Calculated properties

At the DFT-LDA level, the (100) surface of Ca4Zn3In in I4/mmm (10.4 Å film) shows an E$_{vac}$ − E$_{F}$ of 2.41 eV.
According to DFT-LDA, a (100) film of PdCu3 (about 7 Å thick, with Zn for the outermost Cu) has an E$_{vac}$ − E$_{F}$ of 4.75 eV.
According to GGA-PBEsol, the Ru$_{6}$Pt (11$\bar{2}$0) surface in R$\bar{3}$m (slab thickness = 4.0 Å) has an E$_{vac}$ − E$_{F}$ of 4.66 eV.
According to vdW-DF3-opt2, the ordered Zr$_{0.5}$Ti$_{0.5}$Si$_{0.5}$Ge$_{0.5}$ (010) surface in Pm (slab thickness = 12.9 Å) has an E$_{vac}$ − E$_{F}$ of 3.99 eV.